| Formula | Case | Theory | Remark | Result |
|---|---|---|---|---|
| Cl-terminated monoclinic HfO<sub>2</sub>(-111) (2.3 terminal and 6.9 bridging Cl nm⁻²) | reaction Ru(tmm)(CO)3 → Ru(tmm)(CO)2* + CO (Ru(tmm)(CO)3 = tricarbonyl(trimethylenemethane)ruthenium), in-plane cell area 1.31 nm² | rev-vdW-DF2//r2SCAN+rVV10 | r2SCAN+rVV10 missed its lab check on barriers; includes the strain of a crowded layer | activation barrier (from the adsorbed state) 1.85 eV; transition-state energy (relative to the separated reactants) 1.42 eV |
| clean Ru(0001) | reaction [C8H17S]* + RuO4 → [C8H17S]ORuO3* at a full inhibitor layer of 1-octanethiol (bound by OctSH → C8H17S* + ½ H2; 5.7 per nm²), surface cell area 1.57 nm², p = 10 Pa | transition-state theory on rev-vdW-DF2//r2SCAN+rVV10 | not checked against measurements; from a constrained structure, not a true saddle; other bonds change too; the adsorbed precursor is ionized, so this holds only at about one per cell; the top may be a constrained point on the way into the layer; with estimated vibrations | log10 of the net rate per site in s⁻¹, ignoring competing reactions (150 °C) -8.5; log10 of the net rate per site in s⁻¹, ignoring competing reactions (250 °C) -6.8; log10 of the net rate per site in s⁻¹, ignoring competing reactions (350 °C) -5.6 |